DFT results

transition-state theory with Eckart tunneling on r²SCAN-D4//ωB97X-D3(BJ) gives the gas-phase reaction MoCl5 + Si(OCH3)(OSiH3)3 → Mo(OSi(OSiH3)3)Cl4 + CH3Cl (second reactant: a molecular model of a methoxy group; surface modeled: silica) (remark: not checked against measurements) a log10(k∞/cm³ molecule⁻¹ s⁻¹) at 100 °C of -36.6, a log10(k∞/cm³ molecule⁻¹ s⁻¹) at 200 °C of -32.4, a log10(k∞/cm³ molecule⁻¹ s⁻¹) at 300 °C of -29.7 and a log10(k∞/cm³ molecule⁻¹ s⁻¹) at 400 °C of -27.7.
ωB97M-V//ωB97X-D3(BJ) predicts that the gas-phase reaction Ru(PF3)2⁻ → Ru(PF3) + PF3⁻ (remark: not checked against measurements) has a D(0 K) of 3.79 eV.
r²SCAN+rVV10 predicts that one H2 molecule in a-C:H with 36 at.% H (modeled as C96H54) (at one cell's bottleneck, in a ring of 21 C atoms, centred 1.46 Å from the nearest atom of the undisturbed glass, closest contact H to H 1.82 Å, at the transition state) (remark: the glass is a bond-switching model) has a highest harmonic frequency of the guest (host atoms fixed) of 4430 cm⁻¹, a 2nd largest harmonic wavenumber of the guest species with the host immobilized of 810 cm⁻¹, a harmonic vibrational frequency of the guest's 3rd highest mode with the glass atoms frozen of 390 cm⁻¹, a 4th highest harmonic frequency from the guest-only partial Hessian of 340 cm⁻¹ and a 5th highest harmonic frequency from the guest-only partial Hessian of 260 cm⁻¹.
r²SCAN+rVV10 predicts that the band of the umbrella of CH3 bonded to N (mixed with the antisymmetric deformation of CH3 bonded to N; 4 modes per cell) at the reacting site before the step O-H* + O-Hf(NEtMe)3* → (O)2Hf(NEtMe)2* + HNEtMe (earlier: Hf(NEtMe)4 binds at O-H and loses NEtMe as HNEtMe) on SiO2 (amorphous, surface OH: 4.1 nm⁻²) (1.5 nm² surface cell) (remark: one small patch, and a learned potential made the glass) has a proportion of the band due to the named motion of 68 %.
PBE0-D3(BJ)//ωB97X-D3(BJ) predicts that the gas-phase protolysis IrF6 + HCl → IrClF5 + HF (remark: the same calculation in ωB97M-V missed its lab check on activation energies; one step's saddle wasn't found in DFT; strong spin-orbit coupling is left out) has a transition-state enthalpy at 298 K (relative to the separated reactants, quartet path, step 2 of 2) of 129.6 kJ/mol.
RPBE//rev-vdW-DF2 gives the surface reaction [Mo(CH3C(CH2)(CH3)N)((CH3)3CN)]_ad → [Mo((CH3)3CN)]_ad + [CH3C(CH2)(CH3)N]_ad on the (111) facet of Mo (remark: this method puts whole depositions too far uphill) a reaction energy with each species adsorbed separately of 0.78 eV.
PBE0-D3(BJ) gives the gas-phase reaction GaEt3(NHMe2) → GaEt3 + HNMe2 (remark: this method missed its lab check) a bond dissociation energy at 298 K (as an enthalpy) of 82.2 kJ mol⁻¹ and an entropy of reaction, ΔS_rxn (T = 298 K, P = 1 bar) of 172 J/(mol K).
r2SCAN meta-GGA predicts that wurtzite AlN alloyed with Lu at 41.7% of the cation sites (stress-free, single Al28Lu20N48 special quasirandom structure, lowest-barrier path found without constraints for polarization reversal in 48 formula units) (remark: not checked against measurements) has a ΔEsw (switching barrier) of 49.1 meV per formula unit.
RPBE//rev-vdW-DF2 predicts that an adlayer of NH2 on Si-terminated hexagonal MoSi2(10-11) (1.07 nm² cell) (remark: not checked against measurements) has an average formation energy per adsorbate with respect to NH3 and H2 gases, 0.9 adsorbates/nm² of -0.72 eV and an average formation energy per adsorbate with respect to NH3 and H2 gases, 3.7 adsorbates/nm² of -0.48 eV.
a collision-limit estimate on ωB97M(2)//PBE0-D3(BJ) gives the gas-phase reaction TeHF → TeH + F (remark: not checked against measurements; spin-orbit coupling is treated only roughly) a log10 of the upper-bound first-order rate constant (s⁻¹) in the high-pressure limit at 200 °C of -20.9, a log10 of the upper-bound first-order rate constant (s⁻¹) in the high-pressure limit at 300 °C of -14.5 and a log10 of the upper-bound first-order rate constant (s⁻¹) in the high-pressure limit at 400 °C of -10.0.
transition-state theory on ωB97M-V//r²SCAN+rVV10 gives the reaction Ru(tmm)(CO)3 → Ru(tmm)(CO)2* + CO (Ru(tmm)(CO)3 = tricarbonyl(trimethylenemethane)ruthenium) on amorphous Al2O3 with 7.2 OH per 100 Å² of surface (10 Pa gas pressure, 1.11 nm² cell) (remark: r2SCAN+rVV10 missed its lab check on sticking probabilities; a lower path may exist; one patch of a glass that a learned potential made; the slab has a lower form) an Arrhenius activation energy for reaction from the adsorbed state (250 °C) of 1.49 eV, a lg(k/s⁻¹) for the reaction starting from the adsorbed state, 250 °C of -1.1, a log10 of the reverse rate constant in s⁻¹ at 250 °C of 6.1 and a log10 of the reaction probability per impingement at T = 250 °C of -11.9.
LAK ΔSCF on r²SCAN geometries gives an In atom (neighbours O at 2.09, 2.10, 2.12, 2.17 and 2.50 Å; nearest metal In at 3.18 Å; 2.4 Å from the defect) at an O vacancy (charge +2; the missing O was bonded to 3 In and 1 Zn; nearest metals In at 2.1 Å, Zn at 2.2 Å, In at 2.4 Å, In at 2.9 Å and Ga at 3.0 Å) in amorphous InGaZnO4 (remark: not checked against measurements; a learned potential made the glass; without the cell's charged background, about 0.2 eV higher per unit of positive charge) a XPS chemical shift ΔEb of the In 3d level relative to its mean in the defect-free film of 0.50 eV.
DFT (PBEsol) gives Co substituting for Si at the (110) twin boundary in MnP-type NiSi (one solute atom per 0.68 nm²) (remark: not checked against measurements; the fracture surfaces are metastable) a ΔW_sep per solute atom (Rice-Wang), as-cleaved solute site, negative for embrittlement of 0.38 eV.
optB88-vdW//rev-vdW-DF2 predicts that the reaction Rh(Me-amd)(CO)2(g) → Rh(s) + 1/2 CH3NC(CH3)NCH2(g) + HCN(g) + 2 CO(g) + CH4(g) (Me-amd: N,N'-dimethylacetamidinate) (remark: this method missed its lab check, putting depositions too far uphill) has a reaction energy without zero-point or thermal corrections of 2.52 eV, a thermodynamic driving force as ΔG of reaction at 200 °C, each gas at 1 bar of -0.14 eV, a thermodynamic driving force as ΔG of reaction at 300 °C, each gas at 1 bar of -0.63 eV and a thermodynamic driving force as ΔG of reaction at 400 °C, each gas at 1 bar of -1.12 eV.
RPBE ΔSCF on r²SCAN+rVV10 geometries predicts that a surface Co atom (bonded to 5 Si, and to O of the adsorbate; 0.5 Å below the adsorbate-free surface's top heavy atom) beside reacted O3 (split into 2 × O (on Si) and O (on Co and Si)) on (111)-oriented CoSi2 with a bare surface ending in the atomic planes Si, Co, Si (adsorbed at a surface density of 0.91 × 10¹⁴ per cm²) (remark: its lab check passed, but had no case like this; its calibration, in a metal, may not carry over; other products may be lower) has a Co 2p3/2 core-electron binding energy (CEBE) from EF on a scale anchored to one measured line of 778.15 eV.
LAK on r²SCAN geometries predicts that an O atom (bonded to 1 In and 2 Ga; 3.76 Å from the defect) at an O vacancy (charge +2; the missing O was bonded to 3 In and 1 Ga; nearest metals In at 2.2 Å, Ga at 2.3 Å, In at 2.5 Å, In at 2.6 Å and Ga at 3.8 Å) in a-InGaO (In:Ga = 1:1) (remark: such values missed their lab check; a learned potential made the glass) has a C_Q (e²qQ/h) of ¹⁷O of 4.29 MHz.